First-principles data

HSE06 run on trigonal Al3 Ni1 Ti1 [P3m1, No. 156] (remark: doubtful: it includes the strain energy of another functional's geometry) finished: enthalpy of formation = -0.32 eV/atom
HSE06 run on hexagonal B2 In1 P3 [P63/m, No. 176] finished: computed E_gap = 0.00 eV
r2SCAN+D3(BJ) run on monoclinic Nb1 S8 Ta2 Ti1 [P2/m, No. 10] finished: unit cell dimension a = 5.848 angstrom, b = 3.374 angstrom, c-axis lattice parameter = 11.73 angstrom, ρ = 5.448 g/cc, mean nearest-neighbour distance = 2.448 angstrom, conventional unit-cell parameter β = 90.06 degrees
PET-OMAD-S (machine-learned potential) run on trigonal Ag2 S2 Sr1 [P-3m1, No. 164] finished: enthalpy of formation = -0.92 eV/atom
GGA-PBEsol run on monoclinic Hg1 Se2 Sn1 [Cm, No. 8] finished: average volume per atom = 28.8 A^3/atom
MACE-MPA-0 (machine-learned potential) run on tetragonal Be1 Hg2 Te3 [I4/mmm, No. 139] finished: Voigt–Reuss–Hill shear modulus = 11.15 GPa, VRH-averaged elastic modulus E = 29.90 GPa, c11 = 58.47 GPa, c12 = 25.91 GPa, c13 = 21.32 GPa, c33 = 37.03 GPa
SCAN run on ScNbRuIn [P4mm] finished: average volume per atom = 18.4 A^3/atom
PET-OMat-S (machine-learned potential) run on RhN2 [Pnnm], +0.8% uniaxial strain along [010] finished: average volume per atom = 9.4 A^3/atom
GGA-PBEsol run on CsHBr2 [I4/mcm] finished: Voigt–Reuss–Hill shear modulus = 4.93 GPa, VRH-averaged elastic modulus E = 12.88 GPa, c11 = 17.25 GPa, c12 = 10.05 GPa, c13 = 7.77 GPa
r²SCAN run on hexagonal Fe1 Ga1 O3 [P63/mmc, No. 194] finished: largest on-site spin moment = 4.169 Bohr magnetons, median of the optical transition energies = 5.253 eV; vs experiment: Fe1 Ga1 O3 (Pc2_1n, Pna21): ordered moment 4.5 μB (for Fe, Fe2 site)
r2SCAN+D3(BJ) run on rhombohedral Be1 Cl6 Ge1 K1 Na1 [R3, No. 146], (0001) plane strained biaxially by +2%, remaining dimensions unchanged finished: computed E_gap = 4.70 eV
SevenNet-0 (machine-learned potential) run on Sc4PSe3 [I4/mmm], on the lattice of Sc4AsSe3 finished: c44 = 22.66 GPa, isotropic Poisson ratio (VRH) = 0.300, polycrystalline P-wave velocity = 5.007 km s⁻¹, v_t (polycrystal) = 2.677 km s⁻¹, Debye temperature from elastic constants = 324.0 K